compound	space group	case	method	remark	magnetization M [Bohr magnetons per atom]	observed
MnZnTe2	P-4m2	-	MGGAC	-	0.00	-
rhombohedral Ba2SrMn2O8	No. 166	(0001) plane strained biaxially by +1.5%	TASK	-	0.31	-
tetragonal TiIrCo2	No. 123	lattice fixed to that of TiIrPt2	r2SCAN	doubtful	0.73	-
trigonal VSn2S2Se4	No. 156	lattice fixed to that of TaSn2S2Se4	PBEsol	-	0.12	-
Mg3Mn2FePt6	Cmmm	-	r2SCAN	not the ground state	1.07	-
tetragonal Fe2C	No. 140	-	WC	-	1.15	Fe2C (ε): saturation moment per atom 1.15 μB
cubic ZrFe4Pd	No. 216	-	WC	-	1.41	-
tetragonal CaFe2S4	No. 87	-	PBEsol+SOC	-	0.00	-
rhombohedral Ni4Au	No. 166	at a pressure of 2 GPa	HSEsol	doubtful: the cell isn't fully relaxed	0.71	-
rhombohedral Cu2MoBr6	No. 148	-	PBEsol+SOC	-	0.22	-
alpha-oxygen (O)	-	-	r2SCAN	-	1.00	-
tetragonal PdNiCuSi	No. 119	lattice fixed to that of PdNiCuGa	rMS-RPBEl	-	0.00	-
cubic MnPd2Pb	No. 225	lattice fixed to that of MnPd2Sn	HSE06	-	1.14	-
Fr2MoAgBr6	Fm-3m	-	r2SCAN	-	0.30	-
cubic Ni4SnSiO8	No. 216	at a pressure of 4 GPa	PBEsol	-	0.57	-
Ta3Cr	Pm-3n	on the lattice of Mo3Cr	rMS-RPBEl	-	0.33	-
trigonal CoNi3Cu2	No. 156	-	PBEsol	-	0.53	-
monoclinic VSeBr	No. 11	-	HISS	-	0.67	-
orthorhombic RuAu5	No. 65	-	WC	-	0.23	-
tetragonal Na2MnSnS4	No. 82	(001) plane strained biaxially by +3%	HSE06	-	0.00	-
rutile VO2	-	-	LDA	-	0.32	-
cubic CaMgAgEu	No. 216	-	PBEsol	not the ground state	1.80	-
rhombohedral NaEuS2	No. 166	-	HSE06	-	1.50	-
tetragonal TaRhPtMn	No. 119	-	PBEsol	-	0.00	-
MnIrCoGe	F-43m	-	PBEsol	-	1.25	-
TbRu2B2	I4/mmm	-1.5% uniaxial strain along [110]	LDA	-	1.21	-
CrSbF6	R-3	+4.5% shear strain between [1-100] and [0001]	OFR2	-	0.38	-
SrReF6	R-3	-	PBEsol	-	0.38	-
orthorhombic CoPtCu	No. 44	-	PBEsol	-	0.72	-
CaMgVI6	P312	-	HSE06+D3	-	0.33	-
cubic CdMnCr4Se8	No. 216	lattice fixed to that of MgMnCr4Se8	HSE06	-	1.21	-
B2 ZnMn	Pm-3m	-	HSE06	-	2.06	-